Q: What does DFT (r2SCAN) give for the (01-12) surface of 3R-FeCuO2?
A: The surface energy per unit area is 0.70 J/m2.

Task: estimate the r2SCAN+rVV10 result for the (0001) surface of AlSe in R-3m, no. 166.
Answer: valence band maximum below the vacuum level 5.76 eV

Task: estimate the DFT (r2SCAN) result for SnTbGe in Cmcm, no. 63.
Answer: modulus of rigidity 45 GPa and Young modulus 112 GPa

Q: What does r2SCAN+rVV10 give for WZn3O6 in R3, no. 146?
A: The mass density is 7.45 g cm⁻³, the decomposition energy (negative if stable) is 50 meV atom⁻¹ and the cohesive energy is 4.98 eV/atom.

Q: What does DFT (r2SCAN) give for Cr23C6-type Al3Ni20B6?
A: The average volume per atom is 9.6 Å³/atom.

Task: estimate the r2SCAN+rVV10 result for PaB4 in P4/mbm, no. 127 (spin polarisation off).
Answer: mass density 9.07 g cm⁻³, cohesive energy 7.06 eV/atom and N(E_F) 0.468 per eV per atom

Q: What does DFT (r2SCAN) give for the (11-1) surface of CrNi4Li3O8 in C2/m, no. 12?
A: The surface energy per unit area is 0.97 J/m2.

Task: estimate the r2SCAN+rVV10 result for the (010) surface of NbSeS in Pnnm, no. 58.
Answer: work function φ 5.82 eV